LAK with a full core hole on r2SCAN geometries predicts that an O atom (neighbours Ga at 1.90 Å (which has 4 O), Zn at 1.99 Å (4 O), Zn at 2.19 Å (5 O), In at 2.25 Å (6 O)) in amorphous InGaZnO4 (cooled at 3 K/ps) (defect-free, quenched sample 2, 1 eV broadening, energy scale calibrated to ZnO's measured peak) (remark: such values missed their lab check; a learned potential made the glass) has an O K-edge XANES onset energy at σ = 0.25 Mb of 532.30 eV, an O K-edge XAS centroid (528–548 eV) of 538.12 eV, an energy position of peak 1 of 2 in the O K-edge X-ray absorption near-edge structure of 534.0 eV and a photon energy of O K-edge absorption peak 2 of 2 of 536.6 eV.